DFT results

With DFT-r2SCAN, we obtain for FeIrGe (F-43m) a formation energy of -0.21 eV per atom. Calculations on tetragonal Cs4Pb4Sn5 (#107) with DFT-PBE yield a formation energy of -0.23 eV per atom.